Simulation summary

With PBEsol, we obtain for the K$_{2}$S$_{2}$O$_{5}$ (010) surface (P2$_{1}$/m) (6.1 Å film) a surface energy per unit area of 0.25 J m⁻².